HSE06 gives orthorhombic thallium tetrathiophosphate [Cmc2_1] a computed band gap of 2.46 eV. When Tl3PS4 (Pnma) is measured, the band gap is 2.0 eV (from S K emission and absorption edges, error 0.2 eV, X-ray emission and absorption).